According to r²SCAN, an In atom (bonded to 4 O; to 5 O without the defect; 2.07 Å from the defect) at an O vacancy with one H 3.2 Å away (charge -1; as H on metal; the missing O was bonded to 2 In, 1 Ga and 1 Zn; the metals nearest to the vacant site are Ga at 1.5 Å, In at 1.9 Å, In at 2.1 Å, Ga at 3.7 Å and In at 3.8 Å) in amorphous mixed oxide of indium, gallium and zinc in the atomic proportions 4:1:1 (remark: such values missed their lab check, which had only other elements; a learned potential made the glass; it may ionize in a larger cell; metals trap two of the electrons, and in HSE06 such forms are almost never as stable as charge +1; includes a lasting rearrangement of the glass; the sign means little, as η is near 1) has a quadrupole coupling C_Q of ¹¹⁵In of 342 MHz and a field-gradient asymmetry η of 0.90.
According to r²SCAN, an O atom (bonded to 1 In and 2 Ga; 3.36 Å from the defect) at interstitial H (charge -1; as a hydroxyl; nearest metals Ga at 2.5 Å, Ga at 2.6 Å, Ga at 2.8 Å, Ga at 3.0 Å and Ga at 3.2 Å) in amorphous ternary oxide containing indium and gallium in a mole ratio of 1 to 5 (remark: not checked against measurements; a learned potential made the glass; metals trap two of the electrons, and in HSE06 such forms are almost never as stable as charge +1; includes a lasting rearrangement of the glass; without the cell's charged background, about 0.2 eV higher per unit of positive charge; with the core hole its sign may differ) has an initial-state O 1s binding-energy shift (relative to its element's mean in the defect-free film) of -0.06 eV and an initial-state O 1s binding-energy shift (relative to the same atom without the defect) of -0.03 eV.